Simulation summary

Sr3Rh6As5 in Pmmn; r²SCAN; average Bader charge of Sr: 1.37 e; average Bader charge of Rh: -0.38 e; average Bader charge of As: -0.37 e
YMn8Fe4 in Cm; r²SCAN; mean Bader atomic volume of yttrium: 14.9 Å^3; mean Bader atomic volume of manganese: 14.1 Å^3; mean Bader atomic volume of iron: 14.5 Å^3